Simulation summary

We ran ωB97M(2)//PBE0-D3(BJ) on the gas-phase reaction BH2(NHMe) → BH + MeNH2 (remark: not checked against measurements) and found that its enthalpy of reaction at 298 K is 512.0 kJ mol⁻¹.